{"compound": "In2AlAs3", "space_group": "#36", "method": "PET-OMAD-S (machine-learned potential)", "volume [Å³ per atom]": 26.3}
{"compound": "MgSiPAs", "space_group": "#24", "method": "PET-OMAD-S (machine-learned potential)", "remark": "without LO-TO splitting", "top optical phonon [cm⁻¹]": 460}